{"formula": "Zn₂PI", "sg": "P3m1", "case": "(11-20) surface plane, 4.0 Å slab", "xc": "PET-OMAD-S (machine-learned potential)", "surface energy γ [J/m^2]": 0.28}
{"formula": "AlMoSi", "sg": "P3₂12", "case": "(0001) surface plane, 4.4 Å slab", "xc": "DFT-r2SCAN", "remark": "doubtful: it includes the strain energy of another functional's geometry", "surface energy γ [J/m^2]": 2.02}
{"formula": "IrTiSi", "sg": "Pnma", "case": "(010) surface plane, 5.8 Å slab", "xc": "PET-MAD-S 1.6 (machine-learned potential)", "surface energy γ [J/m^2]": 2.66}
{"formula": "α-elemental iron", "case": "(110) surface plane, 5.9 Å slab", "observed": "Fe (bcc, Im-3m): mean surface energy = 2.1 J/m²", "xc": "SevenNet-0 (machine-learned potential)", "surface energy γ [J/m^2]": 1.14}
{"formula": "Al₂LaGe₂", "sg": "P-3m1", "case": "(11-20) surface plane, 6.5 Å slab", "xc": "DFT-PBEsol", "remark": "doubtful: it includes the strain energy of another functional's geometry", "surface energy γ [J/m^2]": 0.98}
{"formula": "TiNbO4", "sg": "I-4m2", "case": "(100) surface, 3.9 Å film", "xc": "PET-OMat-S (machine-learned potential)", "surface energy γ [J/m^2]": 0.52}
{"formula": "yttrium orthoniobate (YNbO₄)", "sg": "P2/c", "case": "(001) surface plane, 13.1 Å slab", "xc": "PW91", "remark": "doubtful: it includes the strain energy of another functional's geometry", "surface energy γ [J/m^2]": 0.77}
{"formula": "Fe3CoPdNi", "sg": "Amm2", "case": "(010) surface, 7.3 Å film", "xc": "DFT (LDA)", "remark": "doubtful: it includes the strain energy of another functional's geometry", "surface energy γ [J/m^2]": 2.98}